Calculated properties

compound & space group & case & functional & remark & result \\
\hline
GaAl₇N₈ & Cm & Si substituting for Al, alloy with ordered site occupancy, 4b crystallographic site with 4 adjacent nitrogen atoms, 1.89 Å away on average & DFT-r2SCAN & this charge state isn't settled & nearest-neighbour Si–N distance, charge state 0 1.72 Å; distance of the Si atom from the lattice site, charge 0 0.05 Å \\
wurtzite indium mononitride & P6₃mc & interstitial Si & DFT-HSE06 & - & nearest-neighbour Si–N distance, charge state +4 1.76 Å \\
ScAl₇N₈ & Cm & interstitial Si, ordered alloy & DFT-HSE06 & this charge state isn't settled & nearest-neighbour Si–N distance, charge state +2 1.72 Å; nearest-neighbour Si–N distance, charge state -1 1.73 Å; nearest-neighbour Si–N distance, charge state -2 1.81 Å \\
h-BN & P63/mmc & Si on N's site & r²SCAN+rVV10 & - & nearest-neighbour Si–N distance, charge state +3 1.90 Å; distance of the Si atom from the lattice site, charge +3 1.12 Å; nearest-neighbour Si–B distance, charge state +1 1.90 Å; distance of the Si atom from the lattice site, charge +1 1.30 Å; nearest-neighbour Si–B distance, charge state 0 1.89 Å; distance of the Si atom from the lattice site, charge 0 1.16 Å \\